Simulation summary

When a sheet of Mn2SbPSe6 (R3) (2 layers) is calculated with r2SCAN+rVV10, the magnetic moment per atom is 0.8 μB per atom.
When the (110) surface of CdSiBi2 (I-42d) (9.2 Å film) is calculated with HSEsol, the computed minimum direct band gap is 0.703 eV.
When a sheet of TlGaSSe is calculated with PBE, the a is 3.893 Å and the out-of-plane distance between the outermost atoms is 5.106 Å.
We ran SevenNet-0 (machine-learned potential) on the (001) orthorhombic zirconium ruthenium phosphide surface (10.9 Å thick layer) and found that its surface energy σ is 1.6 J/m^2.
When the (100) famatinite-type Cu3SbSe4 surface (5.6 Å thick layer) is calculated with WC, the density of electronic states g(E) within roughly 0.2 eV on either side of the Fermi level is 0.485 states/eV per atom.
We ran rev-vdW-DF2 on vanadium(III) oxychloride (VOCl) (Pmmn, #59) and found that its magnetic moment per atom is 0.7 μB per atom.
We ran PBEsol on B2 iron rhodium (Pm-3m, #221) (remark: doubtful) and found that its density of electronic states g(E) within roughly 0.4 eV on either side of the Fermi level is 1.036 states/eV per atom.
When MgCd2S3 (Cm, #8) is calculated with PBEsol (remark: doubtful: it relaxed to a cell whose proportions differ from the given one's by over 8%), the electron effective mass m* is 0.18 m_0.
We ran PBEsol on the P_S defect in Zn2SSe (P6_3mc, #186) (25% P-doped) and found that its a is 3.867 Å, its cell parameter along the c axis is 12.85 Å, its average distance from the impurity site to the 4 nearest atoms is 2.354 Å and its change in average atomic volume is 0.070 %.
We ran PBE+D3(BJ) on a sheet of Sb2SeTe2 (Pm, #6) (1L) (remark: doubtful) and found that its conduction band minimum below the vacuum level is 4.4 eV.
When a sheet of bismuth telluroiodide (BiTeI) (P3m1, #156) (3L) is calculated with PBE+D3(BJ), the electron effective mass m* is 0.43 m_0.
When the Pb_Ga defect in ScGa2AlN4 (P-42m, #111) (substitution level 1/8) is calculated with PET-OMat-S+D3(BJ) (machine-learned potential), the substitution energy E_sub is 3.2 eV.